First-principles data

Mg-Pd-Sn compound MgPd4Sn [C2/m] by r2SCAN meta-GGA => density of states at the Fermi energy 0.37 per eV per atom
thallium copper mercury fluoride TlCuHg2F8 [P-1] by r²SCAN+U => density of states at the Fermi energy 0.051 per eV per atom
Li(O2)4 [R-3m] by r²SCAN+rVV10 => density of states at the Fermi energy 0.027 per eV per atom
Ta-Nb-Ni compound Ta2Nb5Ni6 [R-3m] by r2SCAN meta-GGA => density of states at the Fermi energy 1.02 per eV per atom
La3As2Te [Immm] by r²SCAN+rVV10 => density of states at the Fermi energy 0.33 per eV per atom
silver ruthenium chloride Ag6RuCl12 [R-3] by r²SCAN+rVV10 => density of states at the Fermi energy 0.33 per eV per atom
Sr-Cu-In compound SrCuIn [C2/m] by r2SCAN meta-GGA => density of states at the Fermi energy 0.50 per eV per atom
Y-Pt-Zn compound Y3Pt2Zn9 [Immm] by r2SCAN meta-GGA => density of states at the Fermi energy 0.41 per eV per atom
Y4PdPS2 [P2/m] by r2SCAN meta-GGA => density of states at the Fermi energy 0.45 per eV per atom
lanthanum rhodium tin germanide La2Rh3SnGe4 [P-4m2] by r2SCAN meta-GGA => density of states at the Fermi energy 0.40 per eV per atom
chromium rhodium arsenide CrRhAs2 [Pmn2_1] by r2SCAN meta-GGA => density of states at the Fermi energy 0.38 per eV per atom
scandium hafnium arsenide ScHf3As4 [I4/mmm] by r2SCAN meta-GGA => density of states at the Fermi energy 0.36 per eV per atom
actinium vanadium nitride Ac2VN3 [C2/c] by r2SCAN meta-GGA => density of states at the Fermi energy 0.45 per eV per atom
copper iridium telluride CuIrTe4 [C2/m] by r²SCAN+rVV10 => density of states at the Fermi energy 0.38 per eV per atom
Ni-Ir-Pt compound Ni4IrPt5 [P4/mmm] by r2SCAN meta-GGA => density of states at the Fermi energy 1.10 per eV per atom
gold antimonide Au2Sb3 [R-3m] by r²SCAN+rVV10 => density of states at the Fermi energy 0.50 per eV per atom
terbium manganese silicide TbMnSi [Pnma] by r2SCAN meta-GGA => density of states at the Fermi energy 0.70 per eV per atom
strontium calcium gallium germanide SrCaGaGe [Amm2] by r2SCAN meta-GGA => density of states at the Fermi energy 0.28 per eV per atom
Y-Ni-Sn compound Y3Ni2Sn3 [Cmcm] by r2SCAN meta-GGA => density of states at the Fermi energy 0.37 per eV per atom
Sr2Pt6Ge3 [P-62m] by r2SCAN meta-GGA => density of states at the Fermi energy 0.40 per eV per atom
MnRuPtAl [F-43m] by r2SCAN meta-GGA => density of states at the Fermi energy 0.33 per eV per atom
Ca-Cu-Ag compound Ca5CuAg4 [P4/mmm] by r2SCAN meta-GGA => density of states at the Fermi energy 0.78 per eV per atom
sodium titanium selenide NaTiSe2 [R-3m] by r2SCAN meta-GGA => density of states at the Fermi energy 0.29 per eV per atom
Zr-Au-Al compound Zr2AuAl [P4/mmm] by r2SCAN meta-GGA => density of states at the Fermi energy 0.82 per eV per atom